Computed values

Ga0.625Al0.375N/Al0.75In0.25N heterojunction on GaN(0001) by HSE06 + SOC (remark: this method failed a lab check: barrier for holes) → VBO (Ga0.625Al0.375N − Al0.75In0.25N) 0.055 eV
Ga0.9375In0.0625N/In0.25Al0.5Ga0.25N heterojunction on ZnO(10−10) by HSE06 + SOC (remark: this method failed a lab check: barrier for holes) → VBO (Ga0.9375In0.0625N − In0.25Al0.5Ga0.25N) 0.278 eV